Computed values

thermal atomic layer deposition of ruthenium on Ru(0001) with ruthenium acetylacetonate (Ru(acac)3) followed by O$_2$ and then NH$_3$, doses: 10 Pa for 2 s then 100 Pa for 10 s then 100 Pa for 10 s, with 5 s purges, acac: acetylacetonate
functional: a mean-field microkinetic model on r²SCAN+rVV10//rev-vdW-DF2 (worse than guessing on published processes)
remark: this model missed its lab check; the model has no sink for the precursor's carbon, so any that stays limits growth; self-limited growth
net growth per cycle (GPC) of Ru at 200 °C: 0.77 atoms/nm²
net growth per cycle (GPC) of Ru at 300 °C: 1.5 atoms/nm²
net growth per cycle (GPC) of Ru at 400 °C: 1.9 atoms/nm²